DFT results

the aqueous cleavage of the In-N bond of In(OH)2(H2O)-NHIn(OH)2(H2O) (a cluster model of InN) by HF, 3 further explicit waters, etchant at 1 mol/L, a path on which the metal first binds the new group
functional: PBE0-D3(BJ)/SMD//B3LYP-D4
remark: this method missed its lab check; the metal has fewer neighbors than in many solids, so may react far more easily than its film; the metal may hold too few waters; ωB97M-V's barriers on metals are below measured ones; forms with a further bridge, which can be much lower, were left out
Gibbs free energy of activation ΔG‡ at 25 °C for the greatest climb from the reactants or any previously reached minimum: 72.7 kJ/mol
log10 of the per-bond transition state theory rate in s⁻¹ at 25 °C in 1 M etchant: 0.0

reaction RuCp2* → Ru(cyclo[CCHCHCHCH])(Cp)* + H* on Ru(0001) precovered with 7.5 NH per nm², 1.59 nm² cell
functional: rev-vdW-DF2
remark: this method missed its lab check on clean surfaces' barriers; any barrier to entering the layer is left out
TS energy vs. gas-phase reactant: -0.26 eV